First-principles data

Calculations on P-3m1 HfS$_2$ doped with 1.7×10^21 cm^-3 Nb on Hf sites (11.1% substitution) (bulk layered host at its undoped r2SCAN+rVV10 lattice constants, regularly spaced neutral dopants, without spin-orbit effects) with HSE06 on r²SCAN+rVV10 geometries (remark: not checked against measurements; its carriers are neither clearly free nor bound) yield a calculated mean energy of the minority-spin Nb d level in the gap (above the valence band edge) of 1.86 eV, a calculated bottom of the minority-spin Nb d level in the gap (above the valence band edge) of 1.81 eV, a calculated top of the minority-spin Nb d level in the gap (above the valence band edge) of 1.92 eV, a filling of the minority-spin Nb d level in the gap of 0.0 % and a share on Nb of the minority-spin Nb d level in the gap of 36 %.